At the DFT-r2SCAN level, a neutral Fe vacancy in YFe2Si2 (I4/mmm) (Fe-rich) shows a defect formation energy of 1.7 eV.

At the DFT-r2SCAN level, the SrGe₂O₅(110) surface (C2/c, #15) (O termination above Sr) shows a specific surface energy of 1.0 J/m².

At the DFT-HSE06 level, a defect pair of a sulfur-site vacancy and a molybdenum-site vacancy (VS–VMo) in molybdenite (MoS₂) (P6₃/mmc, #194) (remark: v_Mo–v_S(-3) may not be converged; v_Mo(-3) may not be converged) shows a pair binding energy (Fermi energy at the conduction band edge, energy released on pairing) of 1.53 eV.

According to DFT-HSE06, a substitutional tin impurity at the antimony site (SnSb) in Na₃SbO₃ (I-43m, #217) (remark: further charges may be stable) has an E(0/-1) - E_VBM of 1.84 eV and an E_CBM - E(0/-1) of 2.25 eV.